Simulation summary

r2SCAN+D3(BJ) gives Sb₂S₂Se in R3̄m (biaxially strained by -2.25% in the (0001) plane) (remark: doubtful) an E(ε) − E(0) of 8.894 meV atom⁻¹. DFT-PBEsol predicts that the sodium rhodium sulfide NaRhS₂ in P3̄m1 (uniaxial strain ε = -1% along [112̄0]) has an E(ε) − E(0) of 0.683 meV atom⁻¹ and a uniaxial normal stress (compression negative) of -1.239 GPa. r2SCAN+D4 predicts that the beryllium cadmium zinc sulfide Be₂CdZn₂S₅ in R3m (biaxially strained by +3% in the (112̄0) plane) has an E(ε) − E(0) of 15.93 meV atom⁻¹ and an avg. in-plane stress (+ = tension) of 4.503 GPa. r2SCAN+D3(BJ)-ATM gives the calcium magnesium oxide CaMgO₂ in Pmmn (biaxially strained by +0.8% in the (001) plane) an E(ε) − E(0) of 1.349 meV atom⁻¹ and an avg. in-plane stress (+ = tension) of 2.329 GPa. DFT-PBEsol predicts that the rubidium gallium hydride RbGaH₄ in F4̄3m (biaxially strained by +1% in the (111) plane) has an E(ε) − E(0) of 0.191 meV atom⁻¹ and an avg. in-plane stress (+ = tension) of 0.177 GPa. MACE-MPA-0 (machine-learned potential) gives intermetallic Hf₂NbRh₆Zn₃ in Immm (-2.25% [010] uniaxial strain, lateral dimensions fixed) an E(ε) − E(0) of 5.359 meV atom⁻¹ and a uniaxial normal stress (compression negative) of -5.275 GPa. MACE-MPA-0 (machine-learned potential) gives the strontium palladium gold silicide SrPdAuSi₂ in I4̄m2 (uniaxial strain ε = +2.4% along [110]) an E(ε) − E(0) of 2.133 meV atom⁻¹ and a uniaxial normal stress (compression negative) of 1.424 GPa. DFT-PBEsol gives Al₄GeO₈ in C2/m (uniaxial strain ε = +2% along [100]) an E(ε) − E(0) of 1.917 meV atom⁻¹ and a uniaxial normal stress (compression negative) of 3.102 GPa. PET-MAD-S 1.6 (machine-learned potential) gives stannite Cu₂ZnGeSe₄ in I4̄2m (uniaxial strain ε = -2.4% along [100]) an E(ε) − E(0) of 1.783 meV atom⁻¹ and a uniaxial normal stress (compression negative) of -1.047 GPa. PET-OMat-S (machine-learned potential) gives CdGeAsSb in Cc (biaxially strained by -1% in the (100) plane) an E(ε) − E(0) of 1.580 meV atom⁻¹ and an avg. in-plane stress (+ = tension) of -0.904 GPa. PET-OMat-S (machine-learned potential) gives B20 RuGe (uniaxial strain ε = -1% along [001]) an E(ε) − E(0) of 0.541 meV atom⁻¹ and a uniaxial normal stress (compression negative) of -1.261 GPa. PET-OMat-S (machine-learned potential) predicts that intermetallic Y₂In in P6₃/mmc (+2.4% [11̄00] uniaxial strain, lateral dimensions fixed) has an E(ε) − E(0) of 4.149 meV atom⁻¹ and a uniaxial normal stress (compression negative) of 1.870 GPa. PET-MAD-S 1.6+D3(BJ) (machine-learned potential) predicts that the calcium nickel fluoride CaNiF₆ in R3̄ (uniaxial strain ε = +4.5% along [11̄00]) has an E(ε) − E(0) of 1.815 meV atom⁻¹ and a uniaxial normal stress (compression negative) of 1.101 GPa. PET-MAD-S 1.6 (machine-learned potential) gives the tungsten indium oxide WInO₄ in Cmmm (biaxially strained by +2% in the (001) plane) an E(ε) − E(0) of 11.12 meV atom⁻¹ and an avg. in-plane stress (+ = tension) of 7.456 GPa. DFT-r2SCAN gives AgCu₂PS₄ in Pmn2₁ (uniaxial strain ε = +2.4% along [010]) an E(ε) − E(0) of 2.413 meV atom⁻¹ and a uniaxial normal stress (compression negative) of 1.760 GPa. DFT-PBEsol gives BeHg₃TeS₃ in R3m (uniaxial strain ε = -1.6% along [11̄00]) an E(ε) − E(0) of 0.940 meV atom⁻¹ and a uniaxial normal stress (compression negative) of -0.766 GPa. MACE-MPA-0 (machine-learned potential) gives ordered Sn₀.₁₂₅Si₀.₈₇₅ in I4̄2m (biaxially strained by -1% in the (001) plane) an E(ε) − E(0) of 1.660 meV atom⁻¹ and an avg. in-plane stress (+ = tension) of -1.192 GPa. DFT-r2SCAN gives the cesium zinc bismuth fluoride CsZnBiF₆ in P312 (biaxially strained by -0.5% in the (101̄0) plane) an E(ε) − E(0) of 0.070 meV atom⁻¹ and an avg. in-plane stress (+ = tension) of -0.107 GPa. DFT-PBEsol predicts that the radium sulfide RaS₂ in C2/c (under biaxial strain of +1.6% in the (001) plane, other dimensions fixed) has an E(ε) − E(0) of 3.561 meV atom⁻¹ and an avg. in-plane stress (+ = tension) of 1.139 GPa. BEEF-vdW gives rhombohedral graphite (C) (shear strain of +3.38% between the [11̄00] and [112̄0] directions) an E(ε) − E(0) of 13.81 meV atom⁻¹ and a shearing stress (τ) of 13.59 GPa. DFT-r2SCAN gives Pb3Sn3S4Se2 in P3m1 (-1% uniaxial strain along [0001]) an E(ε) − E(0) of 0.304 meV atom⁻¹ and a uniaxial normal stress (compression negative) of -0.186 GPa. MS1 predicts that C40 CrSi2 in P6222 (-3.6% uniaxial strain along [0001], other dimensions held) has an E(ε) − E(0) of 23.50 meV atom⁻¹ and a uniaxial normal stress (compression negative) of -18.88 GPa. DFT-PBEsol predicts that geikielite (MgTiO3) in R-3 (+3% biaxial strain in the (11-20) plane) has an E(ε) − E(0) of 16.36 meV atom⁻¹ and an avg. in-plane stress (+ = tension) of 8.198 GPa. PET-MAD-S 1.6 (machine-learned potential) predicts that Si in Ia3̄ (biaxially strained by -2.4% in the (001) plane) has an E(ε) − E(0) of 12.93 meV atom⁻¹ and an avg. in-plane stress (+ = tension) of -4.843 GPa.